compound	theory	remark	Allen-Feldman thermal conductivity at 300 K [W/m-K]	thermal diffusivity D at T = 300 K [mm²/s]
a-Al0.5Bi0.5Ox	r2SCAN+rVV10	a learned potential made the glass; this method failed its lab check; its conductivities tend to be low	0.593	0.285